Simulation summary

- Pb2Sn2CdTe5 [#156]: r2SCAN lowest optical phonon at the zone centre (negative if imaginary) 18.60 cm⁻¹
- Pb3Hg2Se3Te2 [Cm], on the lattice of Cd3Hg2Se3Te2: HISS+SOC calculated smallest direct gap 1.556 eV